| Crystal | Symmetry | Case | experimental value | Functional | Remark | Surface energy σ [J/m^2] |
|---|---|---|---|---|---|---|
| CdO (cadmium oxide) | P63/mmc | (10-10) surface, slab thickness = 10.0 Å | CdO (Fm-3m): mean surface energy = 0.5 J/m² (rough surface enthalpy from heat of dissolution of powder, heat of solution calorimetry) | DFT (LDA) | doubtful: it includes the strain energy of another functional's geometry | 1.1 |
| (100)-oriented In2TeMoO8 surface | Cmmm | slab thickness = 10.1 Å | - | MACE-MPA-0 (machine-learned potential) | - | 1.0 |